Calculated properties

- wurtzite Al0.67Sc0.33N with P on 2.08% of the anion sites, stress-free, one quasi-random Al32Sc16PN47 cell: DFT-LDA basal-plane static dielectric constant at fixed strain 10.06, ε33^S (static) 14.27
- Y-doped wurtzite Ga0.75Sc0.25N with Y on 2.08% of cation sites, zero stress, one Ga35Sc12YN48 special quasirandom structure (SQS): r²SCAN+rVV10 (remark: not checked against measurements) basal-plane static dielectric constant at fixed strain 10.53, ε33^S (static) 12.79
- scandium-doped wurtzite GaN (25% of cation sites) with dopants filling consecutive basal planes in turn, unstrained Ga36Sc12N48 supercell: GGA-PBEsol (remark: not checked against measurements) basal-plane static dielectric constant at fixed strain 11.34, ε33^S (static) 12.19
- wurtzite AlN with compensating vacancies on 4.17% of the cation sites and compensating vacancies on 4.17% of the N sites, stress-free, Al46N46 cell: r²SCAN+rVV10 basal-plane static dielectric constant at fixed strain 7.61, ε33^S (static) 10.00